DFT results

We ran EAM (force field) on AuMoTi2 in Fm-3m and found that its Voigt–Reuss–Hill shear modulus is 35.85 GPa, its Young's modulus (Voigt–Reuss–Hill average) is 99.45 GPa, its single-crystal elastic constant C11 is 162.6 GPa, its single-crystal elastic constant C12 is 138.6 GPa, its single-crystal elastic constant C44 is 71.64 GPa and its Poisson's ratio ν_H in the Hill approximation is 0.387.
When Zn2HgS2Se in P3m1 is calculated with PET-MAD-S 1.6+D3(BJ) (machine-learned potential), the Voigt–Reuss–Hill shear modulus is 22.21 GPa, the Young's modulus (Voigt–Reuss–Hill average) is 59.76 GPa, the single-crystal elastic constant C11 is 96.60 GPa, the single-crystal elastic constant C12 is 46.47 GPa, the single-crystal elastic constant C13 is 44.73 GPa and the single-crystal elastic constant C33 is 117.2 GPa.